Calculated properties

## In4SnTe5 (I4/mmm), (100) surface, 4.4 Å film
HSE06 results
electron affinity: 4.15 eV

## tetragonal MgBeSn$_2$As$_4$(100) slab (I$\bar{4}$), thickness t = 14.4 Å
r2SCAN results
electron affinity: 3.72 eV